Simulation summary

Sc-Pd-Zn compound ScPd₅Zn₄ (#123), (1 1 0) slab, film thickness 4.5 Å; HSE (remark: doubtful: it includes the strain energy of another functional's geometry); surface energy γ 1.14 J m⁻²
Ba-Pb compound Ba₂Pb (#62), (0 0 1) slab, film thickness 15.9 Å; rev-vdW-DF2 (remark: doubtful: it includes the strain energy of another functional's geometry); surface energy γ 0.71 J m⁻²
zirconium nickel silicide (ZrNi₂Si₂) (#139), (1 0 0) slab, film thickness 9.3 Å; r²SCAN; surface energy γ 2.40 J m⁻²
strontium rhodium arsenide (SrRhAs) (#194), (11-20) slab, film thickness 6.2 Å; TM (remark: doubtful: it includes the strain energy of another functional's geometry); surface energy γ 1.16 J m⁻²
Ru-Rh-Pt compound RuRh₂Pt (#139), (1 0 0) slab, film thickness 9.5 Å; optB86b-vdW (remark: doubtful: it includes the strain energy of another functional's geometry); surface energy γ 2.93 J m⁻²
V-Pd compound V₅Pd (#12), (0 1 0) slab, film thickness 9.1 Å; HSE (remark: doubtful: it includes the strain energy of another functional's geometry); surface energy γ 2.83 J m⁻²
Ca-Ga-Al compound Ca₄Ga₂Al (#166), (10-11) slab, film thickness 8.7 Å; PET-MAD-S 1.6 (machine-learned potential); surface energy γ 0.85 J m⁻²
Ca2O2Cl3 (C2/m), (010) surface, 4.0 Å film; GGA-PBEsol; surface energy γ 0.24 J m⁻²
LaY4Ag (P4/mmm), (101) surface, 10.4 Å film; r2SCAN+SOC; surface energy γ 1.08 J m⁻²
calcium nickel oxide (Ca₂Ni₃O₈) (#12), (1 1 0) slab, film thickness 15.0 Å; GGA-PBEsol; surface energy γ 1.14 J m⁻²
Sn₂Ge₃Se₂Te₃(11-20) (#160), film thickness 6.3 Å; MACE-MPA-0 (machine-learned potential); surface energy γ 0.31 J m⁻²
MgCu₂SiSSe₃(0 1 0) (#8), film thickness 7.9 Å; r²SCAN; surface energy γ 0.59 J m⁻²